compound  symmetry  system  method  V/N [Å3/atom]
trigonal Cu15Ga2Sb3 (copper gallium antimonide)  P3  NSP calculation  r2SCAN+rVV10  16.1
trigonal ScZrN (scandium zirconium nitride)  P3m1  NSP calculation  r2SCAN  16.2
monoclinic Na2CuNiF6 (sodium copper nickel fluoride)  P21/c  -  r2SCAN  11.4
Y2ZrGeSe6  Fdd2  no spin  r2SCAN+rVV10  26.8
rhombohedral CdInSnMoO6  R3  -  r2SCAN+U  12.5
rhombohedral LiRuO3 (lithium ruthenium oxide)  R-3  -  r2SCAN  10.6
monoclinic AlTi3N5 (aluminum titanium nitride)  Pm  -  r2SCAN  11.2
monoclinic CuPtS2 (copper platinum sulfide)  P21  -  r2SCAN+rVV10  17.3
monoclinic Mg4(BH4)(BO3)2F  C2  -  r2SCAN+rVV10  13.5
triclinic Sn3Se7 (tin selenide)  P-1  -  r2SCAN+rVV10  26.1
tetragonal BaMg2P2 (barium magnesium phosphide)  I4/mmm  -  HSEsol  23.3
Mg2ZrAu  C2/m  -  r2SCAN  20.7
FeReO4  P21212  -  r2SCAN+U  10.6
rhombohedral Y2Cr2S5 (yttrium chromium sulfide)  R-3m  -  r2SCAN+rVV10  21.4
tetragonal FeIn2Si (iron indium silicide)  P42/mnm  -  r2SCAN  19.3
orthorhombic HfSn2O6 (hafnium tin oxide)  Pnnm  -  r2SCAN+rVV10  12.2